HSE gives tetragonal Ag₂MgSiSe₄ (I4̄, tetragonal) an E_f of -0.6 eV/atom.
r²SCAN predicts that rhombohedral Zr₅Sn₂C₃ (R3̄m, rhombohedral) has an E_f of -0.9 eV/atom.
r²SCAN gives YPt2Si2 (P4/nmm) an E_f of -1.2 eV/atom.
r²SCAN gives orthorhombic Fe₃Al₂ (Fdd2, orthorhombic) an E_f of -0.2 eV/atom.
r²SCAN gives tetragonal LaNbSi (P4/nmm, tetragonal) (non-spin-polarized) an E_f of -0.6 eV/atom.
r2SCAN+rVV10 gives orthorhombic HfCd₇Sb₁₆ (I222, orthorhombic) an E_f of 0.0 eV/atom.
r²SCAN gives triclinic CoCu₃Si₈P₁₂ (P1, triclinic) an E_f of -0.3 eV/atom.
r²SCAN predicts that monoclinic Nb₅Bi (C2/m, monoclinic) has an E_f of 0.1 eV/atom.